First-principles data

We ran HSE06 on the (110) facet of RuCo₄Ni₃ [Pmm2] (10.1-Å-thick slab) and found that its density of states within about 0.2 eV of the Fermi energy is 0.223 states/eV per atom, its spin polarization P close to the Fermi level is -3.91 % and its maximum local spin moment is 2.213 μ_B.

When the (0001) facet of Y₂Pt₆Si [R3̄m] (17.3-Å-thick slab) is calculated with PBEsol, the work function φ is 4.90 eV.

When Tl₂WBr₆ [I4/m] is calculated with PBEsol, the bulk modulus B_0 is 19 GPa.

We ran r²SCAN+rVV10 on Ga₄B₂N₄AsP [Cm] and found that its ΔH_f is -0.49 eV/atom.

When the (112̄0) facet of InGaPSb [P3m1] (8.4-Å-thick slab) is calculated with PBEsol+D3(BJ), the ionization potential is 4.89 eV.

When the (101) surface of PdSe [P42/mmc] (9.5 Å film) is calculated with PBEsol, the γ_surf is 0.59 J/m2.

When the (001) facet of Mg₅MnPt₆ [Immm] (6.2-Å-thick slab) is calculated with PET-OMat-S (machine-learned potential), the γ_surf is 1.33 J/m2.

We ran r²SCAN+SOC on SrHN [I4mm] and found that its calculated minimum vertical band gap is 2.339 eV.

When InGa₃Al₄Sb₈ [C2] is calculated with PET-OMAD-S (machine-learned potential), the ΔH_f is -0.11 eV/atom.

When NbSnPtS6 [P3m1] is calculated with OFR2, the density of states within about 0.4 eV of the Fermi energy is 0.226 states/eV per atom.

When TaNb₂VS₁₀ [Pm] is calculated with rVV10, the ΔH_f is -0.78 eV/atom.

When P substituting for N (next to 1 Al and 3 Ga) in InGa3Al2N6 [P31m] (1 in 18) is calculated with DD-r²SCANH, the calculated widest band gap in the vicinity of the Fermi level is 3.322 eV and the calculated HOMO-LUMO gap is 3.322 eV.

When Pb substituting for Sn in RaB2SnO6 [R-3] (1 in 7) is calculated with r2SCAN, the ΔE_sub is 2.92 eV.

When GaGeSb [R-3m] is calculated with r2SCAN, the cell volume per atom is 26.9 Å3/atom.

We ran PBEsol on FePd₄CoPt₃ [Cm] and found that its mean separation ⟨d⟩ between platinum and its 12 closest neighbors is 2.731 Å and its mean separation ⟨d⟩ between cobalt and its 12 closest neighbors is 2.681 Å.

We ran r²SCAN+rVV10 on a 2D form of ZrTiS₂Se₂ [P2/m] (layer number N = 1) and found that its ionization potential is 5.81 eV.

We ran LDA on Br(Se) (site 5 of 5) in Hg₆SSe₅ [P1] (on 1 of 10 sublattice sites) (remark: doubtful: it includes the strain energy of another functional's geometry) and found that its ΔE_sub is 0.05 eV.

When As(O) (next to 2 Ge and 1 Si) in ordered Ge₀.₅Si₀.₅O₂ [Cmmm] (on 1 of 32 sublattice sites) is calculated with PBEsol, the net μ_spin per cell is 1 μ_B and the maximum local spin moment is 0.345 μ_B.

We ran r2SCAN on NbW₂B₆ [R3̄m] and found that its density of states within about 0.4 eV of the Fermi energy is 0.327 states/eV per atom and its mixing energy relative to NbB₂ and WB₂ in the P6/mmm structure is -24.35 meV/atom.

We ran r2SCAN on the (110) facet of Nb₅S₂ [I4/mmm] (7.1-Å-thick slab) and found that its average nearest-neighbor distance is 2.551 Å, its separation of the film's two opposite outermost atomic planes is 5.259 Å and its minimum atomic pair distance r_min is 2.466 Å.

We ran MS-PBEl on the (111) surface of Cr2Pt6B [Fm-3m] (18.4 Å film) and found that its density of states within about 0.2 eV of the Fermi energy is 0.776 states/eV per atom, its spin polarization P close to the Fermi level is 56.54 % and its maximum local spin moment is 3.541 μ_B.

We ran PBEsol+SOC on a (001) film of InSn2 (about 7 Å thick, with Pb for the outermost Sn) and found that its work function φ is 3.66 eV.

We ran LDA on a sheet of GaAlSe3 [Cmc21] (1 layer) and found that its electron affinity (EA) is 4.32 eV.

We ran HSE06 on In substituting for Ge in YGe [Pnma] (1 in 16) and found that its density of states within about 0.4 eV of the Fermi energy is 0.386 states/eV per atom.